compound  space group  method  result
Ac1 Pb1 Pt2  Pmma  r2SCAN+rVV10  average volume per atom 24 Å³/atom
Al1 La1 Ni1  P-62m  r2SCAN meta-GGA  average volume per atom 20 Å³/atom
RbPaO3  Pm-3m  HSE06 hybrid DFT  theoretical smallest direct gap 5.23 eV
B1 S2 W2  P63/mmc  r2SCAN meta-GGA  average volume per atom 16 Å³/atom
double perovskite Ba2InSbO6  -  HSE06 hybrid DFT  theoretical band gap E_g 2.7 eV
LiAlO2 (lithium aluminum oxide)  P-3m1  r2SCAN meta-GGA  total magnetic moment per atom 0.0 μB per atom
Li5 N3 Si1  C2221  r2SCAN meta-GGA  ΔE_f -0.9 eV atom⁻¹
CuAu-I GaAlAs2  -  HSE06+D3  average volume per atom 22 Å³/atom